{"compound": "Cr3Si4", "space_group": "I4/mmm, #139", "system": "isolated Al solute atom", "method": "r2SCAN", "heat of solution of aluminum on the silicon sublattice [eV]": -0.14, "solution energy of Al on the Si site at saturation [eV]": 0.17, "relaxation volume of Al on the Si site [Å3]": 2.1}